First-principles data

When an O atom (neighbours Ga at 1.91 Å (which has 4 O), Zn at 1.92 Å (2 O), Zn at 2.12 Å (4 O), In at 2.27 Å (6 O); 3.37 Å from the defect) at an O vacancy holding one H (charge 0; as H on metal; the missing O was bonded to 1 In and 2 Zn; nearest metals Zn at 1.5 Å, Zn at 2.2 Å, In at 2.3 Å, Ga at 3.0 Å and Zn at 3.4 Å) in low-density a-InGaZnO4 (ρ = 5.53 g/cm³) is calculated with DFT-r2SCAN (remark: a learned potential made the glass; it may ionize in a larger cell; this form is never the stable one in HSE06), the s-orbital spin population in the atom's PAW sphere is 0.006 electrons and the p contribution to the atom's net spin in its projector augmented-wave (PAW) sphere is 0.032 electrons.